Computed values

r2SCAN+rVV10 with HSE06 band edges predicts that Fd-3m MgAl2O4(111) on R-3m MgB9N(0001) has a valence band offset Ev(MgAl2O4) − Ev(MgB9N) of -3.38 eV and a conduction band offset Ec(MgAl2O4) − Ec(MgB9N) of 1.53 eV.